DFT (r2SCAN) gives Al4BaS7 (Pmn2_1) (at 300 kelvin) an upper cut-off frequency enclosing 50% of the integrated spectral thermal conductivity κ(ω) of 120 1/cm and an upper cut-off frequency enclosing 90% of the integrated spectral thermal conductivity κ(ω) of 358 1/cm.

PBEsol on HSE06 bands with spin–orbit coupling predicts that p-type conduction in AlGa3N4 (Cm) has a total DOS mass md* at room temperature of 2.1 m_e, a band-edge effective density of states at room temperature of 7.5 ×10¹⁹ per cm³, a S (model, 1e18 cm⁻³, 300 K) of 580 μV/K, a calculated maximum power factor S²σ at room temperature of 30 μW/(cm K²), a high-frequency relative permittivity of 4.80 and a static relative permittivity of 9.3.

DFT (r2SCAN) predicts that Sr2ZnMoO6 (Fm-3m) (remark: has imaginary modes) has a phonon ω_min (imaginary modes negative) of -132 1/cm and a max. phonon frequency of 841 1/cm.

DFT (r2SCAN) predicts that SrCu2O3 (Cmmm) has a max. phonon frequency of 665 1/cm, a maximum ωLO(Γ) of 665 1/cm, an average phonon wavenumber of 287 1/cm, a Debye temp. (from avg. phonon frequency) of 551 K, a largest gap in the phonon spectrum of 22 1/cm and a zero-point vibrational energy of 53.4 meV per atom. In experiments on SrCu2O3 (Cmmm), the Debye temperature is 400 K (calorimetric, approximate value, low-temperature specific heat).

HSE06 with spin–orbit coupling gives p-type conduction in YI3 (R-3) a thermoelectric power (TEP) at room temperature with doping of 1e+18 per cubic centimetre of 495 μV/K, a thermoelectric power (TEP) at room temperature with doping of 1e+19 per cubic centimetre of 302 μV/K, a thermoelectric power (TEP) at room temperature with doping of 1e+20 per cubic centimetre of 146 μV/K and a thermoelectric power (TEP) at room temperature with doping of 1e+21 per cubic centimetre of 50 μV/K.

DFT (r2SCAN) gives Al2EuS4 (Cccm) (at 300 kelvin) a median mean free path of heat carriers of 16 nm, a median vg (heat carriers) of 2.7 km s⁻¹ and a median heat-carrier lifetime of 5.5 ps.

r2SCAN+rVV10 gives SnZn2Te4 (P-42m) (at 600 kelvin) a frequency at 50% cumulative lattice thermal conductivity for 100 nm grains of 38 1/cm and a frequency at 90% cumulative lattice thermal conductivity for 100 nm grains of 70 1/cm.

DFT (r2SCAN) gives Ca3NbN3 (Cmcm) a frequency of the highest polar LO mode of 767 1/cm.

DFT (r2SCAN) predicts that Bi2HoO4I (P4/mmm) (at 600 kelvin) has a frequency at 50% cumulative lattice thermal conductivity for 100 nm grains of 71 1/cm and a frequency at 90% cumulative lattice thermal conductivity for 100 nm grains of 321 1/cm.

DFT (r2SCAN) gives Mo2AlNaO8 (C2/c) a one-dimensional rms displacement of Na atoms at 298 K of 0.147 angstrom, a one-dimensional rms displacement of Al atoms at 298 K of 0.086 angstrom, a one-dimensional rms displacement of Mo atoms at 298 K of 0.086 angstrom and a one-dimensional rms displacement of O atoms at 298 K of 0.120 angstrom.

DFT (r2SCAN) predicts that Yb 4d core electrons in Pb2TlPt3Yb3 (Amm2) (reference: fcc ytterbium, in space group 225) has a chemical shift of the core level of 0.45 eV, a core-level shift excluding final-state screening of 0.05 eV and a screening correction to the initial-state core-level shift of 0.39 eV.

r2SCAN+rVV10 and r2SCAN gives Sr4Se3S (R-3m) an average LO phonon energy of 28 meV.

DFT (r2SCAN) predicts that Mg2TaN3 (C2/m) has a total (electronic + ionic) dielectric constant of 57.8.

r2SCAN with spin–orbit coupling gives n-type carriers in GaYI (P-3m1) (remark: The undoped crystal's own electrons and holes change the coefficient by 10 μV/K or more up to 10²⁰ per cm³ at 300 K, up to 10²¹ at 600 K and up to 10²¹ at 900 K, and the second set's often at heavier doping and lower temperature too. Those values hang on the overlap, and on giving electrons and holes the same relaxation time. r2SCAN can close a real gap. HSE06 gives these bands no gap) a thermoelectric power (TEP) at 900 K with doping of 1e+18 per cubic centimetre of -75 μV/K, a thermoelectric power (TEP) at 900 K with doping of 1e+19 per cubic centimetre of -75 μV/K, a thermoelectric power (TEP) at 900 K with doping of 1e+20 per cubic centimetre of -76 μV/K and a thermoelectric power (TEP) at 900 K with doping of 1e+21 per cubic centimetre of -63 μV/K.

DFT (r2SCAN) predicts that ZnCaP (C2/m) has a constant-volume temperature coefficient of the bandgap at room temperature of -0.38 meV/K, a band gap ZPR at fixed lattice parameters of -86 meV and a vibrational correction to the static bandgap at room temperature without lattice expansion of -159 meV.

DFT (r2SCAN) predicts that Hg2Ge2AsP3 (C2) has an atomic volume of 23.1 Å³/atom.